Calculated properties

monoclinic Cd3Ag2Au4 in C2/m, no. 12 was studied in HSE12s, where its average DOS within approximately ±0.2 eV of the Fermi level equals 0.240 states/eV per atom.
tetragonal Ni2MnAlC in P4/mmm, no. 123 was studied in PBEsol, where its average DOS within approximately ±0.2 eV of the Fermi level equals 0.334 states/eV per atom, its spin polarization around the Fermi energy equals -0.82 %, its VRH shear modulus G equals 121.2 GPa, its Young's modulus (Voigt–Reuss–Hill average) equals 310.4 GPa, its elastic stiffness c11 equals 448.6 GPa and its elastic stiffness c12 equals 124.3 GPa.
monoclinic Cu2SiSe3 in Cc, no. 9 was studied in PBEsol, where its polycrystalline transverse sound velocity equals 2.390 km s⁻¹ and its Debye temperature from elastic wave velocities equals 291.9 K.
Within LAK, L12 Co3Ta (under uniaxial strain of +3% in the [111] direction) is found to have an average DOS within approximately ±0.2 eV of the Fermi level of 0.615 states/eV per atom and an average band velocity magnitude at EF of 3.003 10⁵ m/s.
rhombohedral AlAg2NaCl6 in R3, no. 146 was studied in r2SCAN, where its harmonic average of the effective mass of holes over crystal directions equals 2.826 mₑ.
orthorhombic Cu6SiGe in Pmm2, no. 25 ([100] axis strained by -3%, remaining dimensions unchanged) was studied in rSCAN, where its average DOS within approximately ±0.2 eV of the Fermi level equals 0.258 states/eV per atom.
Within PBEsol, cubic NiCr4InSe8 in F-43m, no. 216 (under uniaxial strain of +2.25% in the [001] direction) (remark: doubtful) is found to have an average DOS within approximately ±0.4 eV of the Fermi level of 0.411 states/eV per atom, a spin polarization around the Fermi energy of 68.58 %, a maximum atom-resolved spin moment of 2.849 Bohr magnetons, an elastic strain energy of 2.075 meV/atom and an applied uniaxial stress (σ > 0 for tension) of 1.493 GPa.
rhombohedral Zn2Ir3 in R-3m, no. 166 was studied in PET-OMat-S (machine-learned potential), where its VRH shear modulus G equals 95.55 GPa, its Young's modulus (Voigt–Reuss–Hill average) equals 251.0 GPa, its elastic stiffness c11 equals 397.3 GPa, its elastic stiffness c12 equals 146.1 GPa, its elastic stiffness c13 equals 132.8 GPa and its elastic stiffness c33 equals 400.1 GPa.